Mo2SSe3 in P-3m1, trigonal, P-3m1 order with 5% unlike pairs; r2SCAN+rVV10; formation energy -0.83 eV/atom